Calculated properties

- In$_{2}$GaAlP$_{4}$ (Pm, no. 6): SCAN+rVV10 average volume per atom 22.7 Å³ per atom
- K$_{2}$CdThTe$_{3}$S (Pm, no. 6): HSE06 conduction-band effective mass 0.55 m_0